DFT results

Within DFT-PBE, a free-standing 2D crystal of InS is found to have a unit-cell parameter a of 3.908 Å, a b of 6.768 Å, an average nearest-neighbor distance ⟨d_NN⟩ of 2.546 Å, a vertical height h between the lowest and highest atoms of 5.179 Å and an average distance d_avg from In to the 4 nearest atoms of 2.614 Å. The (100) face of o-HfO₂ (Pca2₁) (7.8 Å thick layer) was studied in HSE06@PBE, where its calculated band gap equals 5.8 eV. As measured, bulk HfO2 (monoclinic, P21/c) has a band gap of 6.0 eV (approximate). The (11-20) face of Hg₂SeTe (P3m1) (4.5 Å thick layer) was studied in DFT-PBEsol, where its average nearest-neighbor distance ⟨d_NN⟩ equals 2.603 Å, its slab thickness between the outermost nuclei equals 2.957 Å and its minimum distance between any two atoms equals 2.552 Å. Within PBE+D3(BJ), Ta substituting for Nb in NbWS2Se2 (P-6m2) (1 in 4) is found to have a density of electronic states g(E) within roughly 0.4 eV on either side of the Fermi level of 0.387 states/eV per atom. The (11-20) face of FePd (R-3m) (4.0 Å thick layer) was studied in DFT-PBEsol, where its surface energy σ equals 2.1 J/m^2. The (110) face of FeMoPt₂ (P4/mmm) (5.7 Å thick layer) was studied in DFT-PBEsol (remark: doubtful), where its spin polarization around the Fermi energy equals -37.87 %. Within DFT (r2SCAN), the (110) face of rock-salt SSc (7.3 Å thick layer) is found to have a surface energy σ of 1.1 J/m^2. Within r²SCAN+rVV10, AgPt (P4/mmm) (remark: doubtful) is found to have a density of electronic states g(E) within roughly 0.4 eV on either side of the Fermi level of 0.570 states/eV per atom. The (110) face of CoFe₂Ni (P4/mmm) (8.2 Å thick layer) was studied in DFT-PBE, where its electron work function equals 4.7 eV. Within DFT-PBE, the (110) face of inverse Heusler AlCoCr₂ (8.1 Å thick layer) (remark: doubtful) is found to have a density of electronic states g(E) within roughly 0.2 eV on either side of the Fermi level of 1.222 states/eV per atom. Within PBEsol+D3(BJ), a sheet of Ga4TeSeS2 (Cm) (2 layers) (remark: doubtful) is found to have an EA of 4.5 eV. Neutral Vac_Ta in C₃NbTaTi (I4mm) (30-atom cell, chemical potentials of the pure elements) was studied in PET-OMat-S (machine-learned potential), where its defect formation enthalpy ΔH_f equals 5.2 eV. Zinc substituting for boron (site 3 of 3) in AlBN₂ (No. 8) (11.1% Zn-doped) was studied in mBJ (remark: doubtful), where its net spin magnetization integrated over the cell equals 1 Bohr magnetons. Within r²SCAN+D3(BJ)-ATM, the (010) face of Cu₃In₂O₆Sc (C2/m) (14.8 Å thick layer) is found to have an EA of 3.4 eV. Within DFT (LDA), theta-Al₂O₃ (remark: doubtful: it includes the strain energy of another functional's geometry) is found to have a formation energy from the elements of -3.4 eV per atom. Measurements on Al2O3 (phase not stated) find a formation enthalpy of -1669.8 kJ/mol (298 K). Within DFT (LDA), AgCo (P6₃/mmc) is found to have a net magnetic moment μ of 0.9 μB per atom.